Computed values

rutile tin(IV) oxide, gallium diffusing interstitially, q=+3 by DFT-HSE06 → barrier to migration in the [0 0 1] direction 0.11 eV
zircon-type hafnium(IV) silicate, hydrogen diffusing interstitially, q=-1 by RPA+ on HSE06's orbitals (remark: this method missed its lab check) → migration energy Em for 3D transport 0.37 eV